Calculated properties

Formula; Symmetry; System; Functional; Quadrupole coupling constant CQ(²⁷Al) [MHz]; Voronoi spin population of the atom [electrons]
wurtzite aluminium nitride; #186; Tc-on-Al substitution, charge -2, spin 2, about Cs symmetry, nucleus: Al with 4 N at 1.81 to 1.92 Å, 3.27 Å from the atom with the most spin, mean of 2 alike; PBEsol on HSE06 geometries; -6.46; 0.027